Simulation summary

r²SCAN run on Al4Se4TeS (Pmm2) finished: longest Al bond length in the first coordination shell = 2.556 Å
r²SCAN run on MgAl2O4 (Cmcm), +3.6% biaxial strain in the (001) plane finished: longest Al bond length in the first coordination shell = 2.045 Å, strain perpendicular to the (001) plane = -1.704 %
r²SCAN run on Al2CuAu6 (C2/m) finished: longest Al bond length in the first coordination shell = 3.204 Å
r²SCAN run on Al6NbTi (Cmme) finished: longest Al bond length in the first coordination shell = 2.882 Å
r²SCAN run on AlCuAgPt (Pmmm) finished: longest Al bond length in the first coordination shell = 2.836 Å
r²SCAN run on Al2Cr3B2 (Cmmm) (remark: not the ground state) finished: longest Al bond length in the first coordination shell = 2.258 Å
r²SCAN run on Al5AgNi2Co2 (P2/m), at p = 2 GPa finished: longest Al bond length in the first coordination shell = 3.098 Å, relative change in volume ΔV/V_0 = -1.170 %
r²SCAN run on Al4Ga2P3As3 (Pm), under biaxial strain of -0.5% in the (001) plane finished: longest Al bond length in the first coordination shell = 2.454 Å, strain perpendicular to the (001) plane = 0.229 %
r²SCAN run on Ag5Al4 (Immm), -2.4% biaxial strain in the (010) plane finished: longest Al bond length in the first coordination shell = 3.079 Å, strain perpendicular to the (010) plane = 4.668 %
r²SCAN run on Al5CuAg2 (Cmmm), under biaxial strain of -2.25% in the (010) plane finished: longest Al bond length in the first coordination shell = 2.878 Å, strain perpendicular to the (010) plane = 1.571 %
r²SCAN run on AlCu5NiRu (Pmm2), at p = 4 GPa finished: longest Al bond length in the first coordination shell = 2.598 Å, relative change in volume ΔV/V_0 = -2.093 %
HSE06 run on Al2Mg3P4 (C2/c), at p = 3 GPa finished: longest Al bond length in the first coordination shell = 2.374 Å, relative change in volume ΔV/V_0 = -5.093 %
r²SCAN run on In3Al2P3Sb2 (Imm2), +1% uniaxial strain along [100] finished: longest Al bond length in the first coordination shell = 2.645 Å, mean transverse normal strain = -0.274 %
r²SCAN run on Ba3Sr3Ir3Al2Ga (Cm), +1.6% uniaxial strain along [010] finished: longest Al bond length in the first coordination shell = 2.504 Å, mean transverse normal strain = -0.533 %
PBEsol run on Al11Cr4 (P-1), +2.4% strain applied along the [100] axis finished: longest Al bond length in the first coordination shell = 3.283 Å, mean transverse normal strain = -0.407 %
r²SCAN run on Al7Cu2Ni3Co2 (Amm2), under biaxial strain of -1% in the (010) plane finished: longest Al bond length in the first coordination shell = 2.947 Å, strain perpendicular to the (010) plane = 0.556 %
r²SCAN run on Al3Ga2O8 (C2/m), -1.5% strain applied along the [100] axis finished: longest Al bond length in the first coordination shell = 1.956 Å, mean transverse normal strain = 0.479 %
r²SCAN run on NbW2Pt2Al4 (C222), at 2 GPa finished: longest Al bond length in the first coordination shell = 2.833 Å, relative change in volume ΔV/V_0 = -1.001 %
r²SCAN run on Al3Zn3Hf2 (Pmmm) finished: longest Al bond length in the first coordination shell = 2.850 Å
r²SCAN run on GaAl4AsSb4 (Imm2), at 1 GPa finished: longest Al bond length in the first coordination shell = 2.666 Å, relative change in volume ΔV/V_0 = -1.651 %
PBEsol run on V2Al5Fe (Cmmm) finished: longest Al bond length in the first coordination shell = 2.760 Å
r²SCAN run on Al4Ni3Co (Pmmm), under biaxial strain of +1% in the (100) plane finished: longest Al bond length in the first coordination shell = 2.499 Å, strain perpendicular to the (100) plane = -1.028 %
r²SCAN run on Al7InN2P6 (Pmm2), +2.4% strain applied along the [010] axis finished: longest Al bond length in the first coordination shell = 2.412 Å, mean transverse normal strain = -0.702 %
r²SCAN run on Co5Al6 (Immm), +0.8% uniaxial strain along [100] finished: longest Al bond length in the first coordination shell = 2.919 Å, mean transverse normal strain = -0.151 %
r²SCAN run on Pd7Al3 (C2/m), -2.4% biaxial strain in the (010) plane finished: longest Al bond length in the first coordination shell = 3.091 Å, strain perpendicular to the (010) plane = 2.776 %
HSE06 run on InAl4P2Sb3 (Imm2) finished: longest Al bond length in the first coordination shell = 2.674 Å
PBEsol run on IrCo2Cu2Al (Imm2), at 6 GPa finished: longest Al bond length in the first coordination shell = 2.681 Å, relative change in volume ΔV/V_0 = -2.918 %
r²SCAN run on AgAlO2 (Pna21), +1% uniaxial strain along [010] finished: longest Al bond length in the first coordination shell = 1.764 Å, mean transverse normal strain = -0.405 %
PBEsol run on AlNbO4 (P21212) finished: longest Al bond length in the first coordination shell = 1.991 Å
r²SCAN run on WTa2Al8 (C2/m), -3% uniaxial strain along [001] finished: longest Al bond length in the first coordination shell = 2.916 Å, mean transverse normal strain = 0.925 %
r²SCAN run on AlIn4P4Sb (Imm2) finished: longest Al bond length in the first coordination shell = 2.428 Å
HSE06 run on ScInAl2N4 (Cmmm), at 3 GPa finished: longest Al bond length in the first coordination shell = 2.169 Å, relative change in volume ΔV/V_0 = -1.260 %